Calculated properties

At the r2SCAN level, MoGeSi in P4/nmm shows a V/N of 14.2 Å³ per atom.